| crystal | symmetry | system | theory | result |
|---|---|---|---|---|
| In2AlN2P | P3m1 | Se substituting for P (next to 3 Al and 1 In), 1 in 6 | PBEsol | density of states N(E) averaged over approximately EF ± 0.4 eV 0.091 states/eV per atom |
| Hf3ZrN4 | Pm-3m | - | PBE | density of states N(E) averaged over approximately EF ± 0.4 eV 0.322 states/eV per atom; energy relative to the composition-weighted average of HfN and ZrN in their Fm-3m forms 0.914 meV atom⁻¹; G_Hill 155.1 GPa; modulus of elasticity (Hill average) 389.6 GPa; Voigt-Reuss-Hill Poisson ratio ν_VRH 0.256; polycrystalline longitudinal elastic wave velocity vl 6.270 km/s |
| Au2InGa2 | P63/mmc | - | LDA | density of states N(E) averaged over approximately EF ± 0.4 eV 0.343 states/eV per atom |
| Ga4N2PAs | P3m1 | gallium-site cadmium (Cd_Ga) (next to 4 N), 25% Cd doping | rSCAN | density of states N(E) averaged over approximately EF ± 0.4 eV 0.230 states/eV per atom |
| Al | C2/m | - | r2SCAN | density of states N(E) averaged over approximately EF ± 0.4 eV 0.375 states/eV per atom |
| Co2CuAuIn3Al3 | Pm | - | LAK | density of states N(E) averaged over approximately EF ± 0.4 eV 0.348 states/eV per atom |
| TaMoSSe3 | P3m1 | neutral H interstitial, 24-atom cell | PBE | density of states N(E) averaged over approximately EF ± 0.4 eV 0.262 states/eV per atom |
| L11 PtAg | - | - | LAK | density of states N(E) averaged over approximately EF ± 0.4 eV 0.375 states/eV per atom |